NbZr₂Hf₅N₈ (Pm, no. 6) by DFT (PBEsol) → a-axis lattice constant 6.354 Å, b lattice parameter 3.180 Å, c-axis length 9.529 Å, angle β between the conventional lattice vectors a and c 109.4 °